Compound, Symmetry, Case, Method, Remark, Result
trigonal ditungsten carbide, P3̄1m, "F-on-C substitution (site 2 of 2), on 1 of 9 sublattice sites", DFT (PBEsol), -, electronic DOS in a window of about ±0.4 eV centered on the Fermi energy 0.502 states/eV per atom
tetragonal TiHfCN, I4̄m2, "Bi-on-Ti substitution, on 1 of 8 sublattice sites", AM05, -, electronic DOS in a window of about ±0.4 eV centered on the Fermi energy 0.268 states/eV per atom
trigonal Ga₂AlPSb₂, P3m1, "Pb-on-Al substitution, on 1 of 4 sublattice sites", DFT (PBE), -, electronic DOS in a window of about ±0.4 eV centered on the Fermi energy 0.120 states/eV per atom
monoclinic TaZrSe₄, C2/c, -, DFT-LDA, -, electronic DOS in a window of about ±0.4 eV centered on the Fermi energy 0.418 states/eV per atom
InGa, Pm-3m, "Al substituting for Ga, 1 in 16", r2SCAN meta-GGA, doubtful, electronic DOS in a window of about ±0.4 eV centered on the Fermi energy 0.465 states/eV per atom
FeB-type titanium monosilicide, -, -, r2SCAN meta-GGA, -, electronic DOS in a window of about ±0.4 eV centered on the Fermi energy 0.383 states/eV per atom
rhombohedral nickel monoaluminide, R3̄m, "Au-on-Ni substitution, +1.6% equibiaxial strain in (0001) ∥ cubic {111}, replacing 1 in every 16", DFT (PBE), -, electronic DOS in a window of about ±0.4 eV centered on the Fermi energy 0.490 states/eV per atom
hexagonal ordered W₀.₁₂₅Mo₀.₈₇₅N, P6̄m2, -, DFT (PBEsol), -, electronic DOS in a window of about ±0.4 eV centered on the Fermi energy 0.394 states/eV per atom
tetragonal Sc₂BC₂, I4/mmm, -, DFT (PBEsol), -, electronic DOS in a window of about ±0.4 eV centered on the Fermi energy 0.358 states/eV per atom
trigonal NiPtSi, P31m, -, DFT (PBEsol), -, electronic DOS in a window of about ±0.4 eV centered on the Fermi energy 0.288 states/eV per atom
hexagonal Laves phase YOs₂, -, "Hf-on-Y substitution, 8.33% Hf doping", WC, -, electronic DOS in a window of about ±0.4 eV centered on the Fermi energy 0.925 states/eV per atom
C49 hafnium disilicide, Cmcm, "neutral vacant Si site (next to 4 Hf and 4 Si), periodic cell with 30 atoms", LAK, -, electronic DOS in a window of about ±0.4 eV centered on the Fermi energy 0.227 states/eV per atom
Zr3TiN4, P4/mmm, under +0.75% of biaxial strain in the (001) plane, DFT (PBEsol), -, electronic DOS in a window of about ±0.4 eV centered on the Fermi energy 0.391 states/eV per atom
CuGaTe2, R3m, "Mg substituting for Cu, 1 in 7", DFT (PBEsol), -, electronic DOS in a window of about ±0.4 eV centered on the Fermi energy 0.209 states/eV per atom
cubic Si₄GeC₃, P4̄3m, "As-on-Ge substitution, on 1 of 4 sublattice sites", DFT (PBEsol), -, electronic DOS in a window of about ±0.4 eV centered on the Fermi energy 0.050 states/eV per atom
tetragonal Ba122, -, "Co-on-Fe substitution, 10% Co doping", r2SCAN meta-GGA, -, electronic DOS in a window of about ±0.4 eV centered on the Fermi energy 0.670 states/eV per atom
RbBiO3, Pm-3m, -, DFT-LDA, -, electronic DOS in a window of about ±0.4 eV centered on the Fermi energy 0.355 states/eV per atom; Voigt–Reuss–Hill shear modulus 73.86 GPa; Young's modulus E in the Hill approximation 175.9 GPa; elastic stiffness constant C11 238.2 GPa; elastic stiffness constant C12 22.97 GPa; elastic stiffness constant C44 57.17 GPa
Ti2TaWSi4, Pmm2, -, DFT (PBEsol), -, electronic DOS in a window of about ±0.4 eV centered on the Fermi energy 0.474 states/eV per atom
orthorhombic Si₄CGe₃, Amm2, "P-on-C substitution, on 1 of 4 sublattice sites", DFT (PBE), -, electronic DOS in a window of about ±0.4 eV centered on the Fermi energy 0.128 states/eV per atom
CuAlSiSe4, C2, -, DFT (PBE), doubtful, electronic DOS in a window of about ±0.4 eV centered on the Fermi energy 0.289 states/eV per atom
cubic indium monotelluride, Fm3̄m, "neutral vacant In site, periodic cell with 32 atoms", DFT (PBEsol), -, electronic DOS in a window of about ±0.4 eV centered on the Fermi energy 0.404 states/eV per atom
ordered TaTe₀.₅S₁.₅, -, 2D form, revPBE, doubtful, electronic DOS in a window of about ±0.4 eV centered on the Fermi energy 0.621 states/eV per atom
rhombohedral ordered Hf₀.₂Zr₀.₆Ti₀.₂N, R3m, -, DFT (PBE), -, electronic DOS in a window of about ±0.4 eV centered on the Fermi energy 0.337 states/eV per atom
monoclinic Zr₂TiPtSi₄, Pm, "As-on-Si substitution (site 2 of 4), -2% biaxial strain in the (001) plane (indexed on the ordered cell), 12.5% As doping", DFT (PBEsol), "doubtful: the average over energy may be far from the value at the Fermi level itself, and can even change the other way", electronic DOS in a window of about ±0.4 eV centered on the Fermi energy 0.538 states/eV per atom
hexagonal Sc₆CdIn, P6̄m2, "neutral interstitial C, periodic cell with 24 atoms", DFT (PBEsol), doubtful, electronic DOS in a window of about ±0.4 eV centered on the Fermi energy 1.163 states/eV per atom
hexagonal Al₃B₃N₃SbP₂, P6̄2m, -, PBE+D3(BJ), doubtful, electronic DOS in a window of about ±0.4 eV centered on the Fermi energy 0.056 states/eV per atom
Pt3Se4S2, R3, "neutral S vacancy (site 2 of 2), 36-atom cell", PBE+D3(BJ), -, electronic DOS in a window of about ±0.4 eV centered on the Fermi energy 0.248 states/eV per atom
hexagonal PdNiSi, P6̄2m, "Pt-on-Pd substitution, 16.7% Pt doping", DFT (PBEsol), -, electronic DOS in a window of about ±0.4 eV centered on the Fermi energy 0.231 states/eV per atom
Ni5Al3, Cmmm, "Cu substituting for Ni (next to 6 Al and 7 Ni), under -2% of biaxial strain in the (001) plane ({110} on the underlying tetragonal axes), 5% Cu", DFT (PBE), -, electronic DOS in a window of about ±0.4 eV centered on the Fermi energy 0.501 states/eV per atom
tetragonal CoNi₂RuSi₈, P4/mmm, -, MS2, -, electronic DOS in a window of about ±0.4 eV centered on the Fermi energy 0.265 states/eV per atom
cubic LiMg₃Ag₄, Im3̄m, -, SCAN, -, electronic DOS in a window of about ±0.4 eV centered on the Fermi energy 0.293 states/eV per atom
cubic ordered Zr₀.₂₅Ti₀.₇₅N, Pm3̄m, "Pb-on-Zr substitution, on 1 of 4 sublattice sites", r2SCAN meta-GGA, -, electronic DOS in a window of about ±0.4 eV centered on the Fermi energy 0.405 states/eV per atom